Q: What does HSE06@PBE give for monoclinic GeSi₂O₆ (C2, monoclinic) ((010) in-plane biaxial strain of +1%)?
A: The calculated energy band gap is 6.25 eV.

Q: What does MEAM (force field) give for rhombohedral NiFe intermetallic (R3̄m, rhombohedral) (uniaxial ε_[112̄0] = +2%, ε⊥ = 0)?
A: The strain energy Es is 4.041 meV atom⁻¹ and the uniaxial stress (+ tensile, − compressive) is 5.417 GPa.